Ac1 Co4 O8 (space group C2/m, monoclinic) by r²SCAN+U -> crystallographic density Dx 6.11 g/cm^3, formation energy with SOC -1.649 eV per atom
H1 In1 Te1 (space group C2/m, monoclinic) by r²SCAN+rVV10 -> crystallographic density Dx 4.66 g/cm^3
CaCu5-type YbNi5 by r2SCAN -> crystallographic density Dx 9.83 g/cm^3; vs observed: density 9.65 g/cm³ (CaCu5 type, X-ray density from lattice constants)
Au4 In1 Mg2 Sn1 (space group R-3m, rhombohedral) by r2SCAN (remark: elastically unstable) -> crystallographic density Dx 11.7 g/cm^3
Cu2 Se5 Te2 (space group C2/m, monoclinic) by r²SCAN+rVV10 -> crystallographic density Dx 5.68 g/cm^3
Ga3 Sn1 Zn2 (space group Cmcm, orthorhombic) by r2SCAN (remark: elastically unstable) -> crystallographic density Dx 6.86 g/cm^3
Mg1 O4 P1 Rb1 (space group Pna2_1, orthorhombic) by r2SCAN -> crystallographic density Dx 3.06 g/cm^3
P2 Pd5 Sr1 (space group Immm, orthorhombic) by r2SCAN -> crystallographic density Dx 8.29 g/cm^3
Ba2 Mg2 Sr3 (space group Cmmm, orthorhombic) by r2SCAN -> crystallographic density Dx 2.86 g/cm^3
Ga3 Ge1 La2 Pt4 (space group P-4m2, tetragonal) by r2SCAN (remark: elastically unstable) -> crystallographic density Dx 11.4 g/cm^3
Ba2 In3 Pd4 Zn1 (space group P-4m2, tetragonal) by r2SCAN -> crystallographic density Dx 7.69 g/cm^3
O9 Pb2 V3 (space group Cc, monoclinic) by r²SCAN+U -> crystallographic density Dx 6.17 g/cm^3
cubic Rb2KHoF6 by r2SCAN -> crystallographic density Dx 4.05 g/cm^3
Cu1 H4 K3 (space group Pmmn, orthorhombic) by r2SCAN (remark: elastically unstable) -> crystallographic density Dx 2.23 g/cm^3
Al4 Au3 Ge1 Sr2 (space group P-4m2, tetragonal) by r2SCAN -> crystallographic density Dx 7.42 g/cm^3
Ag1 O8 V3 (space group C2/m, monoclinic) by r2SCAN (remark: elastically unstable) -> crystallographic density Dx 3.86 g/cm^3
Os1 P1 Zr1 (space group P-62m, hexagonal) by r2SCAN -> crystallographic density Dx 11.3 g/cm^3
La4 Te7 Y1 (space group Cm, monoclinic) by r²SCAN+rVV10 -> crystallographic density Dx 6.01 g/cm^3
Be1 F3 H4 N1 (space group P2_1/c, monoclinic) by r²SCAN+rVV10 -> crystallographic density Dx 1.76 g/cm^3
orthorhombic CuS by r2SCAN -> crystallographic density Dx 4.74 g/cm^3; vs observed: CuS (covellite, P63/mmc): density 4.6 g/cm³
YbHgPb (space group P63/mmc) by r2SCAN -> crystallographic density Dx 12 g/cm^3
B1 Ca1 Pt4 (space group P6/mmm, hexagonal) by r2SCAN -> crystallographic density Dx 14.2 g/cm^3
wolframite-type FeWO4 by r²SCAN+U -> crystallographic density Dx 7.45 g/cm^3; vs observed: density 7.52 g/cm³ (wolframite, 298 K, X-ray diffraction)
orthorhombic perovskite BaPuO3 by r2SCAN -> crystallographic density Dx 8.47 g/cm^3; vs observed: BaPuO3 (perovskite type): density 8.385 g/cm³ (X-ray cell volume)
Hf2V2Ru (space group I4/mmm) by r2SCAN -> crystallographic density Dx 10.9 g/cm^3
SrLaNb2O8 (space group I-4) by r2SCAN -> crystallographic density Dx 5.23 g/cm^3
Co3 La4 O10 (space group P2_1/c, monoclinic) by r²SCAN+U -> crystallographic density Dx 7.04 g/cm^3
Bi3 Sb1 (space group Pmm2, orthorhombic) by r²SCAN+rVV10 -> crystallographic density Dx 9.06 g/cm^3
Ba2AgIn4Sn3 (space group P-4m2) by r2SCAN -> crystallographic density Dx 6.55 g/cm^3
I12 Ru1 Y7 (space group R-3, rhombohedral) by r²SCAN+rVV10 -> crystallographic density Dx 5.05 g/cm^3
Bi2 In1 S4 (space group Pbam, orthorhombic) by r2SCAN -> crystallographic density Dx 6.34 g/cm^3
B2 Cu1 F8 (space group C2/m, monoclinic) by r²SCAN+rVV10 -> crystallographic density Dx 3.19 g/cm^3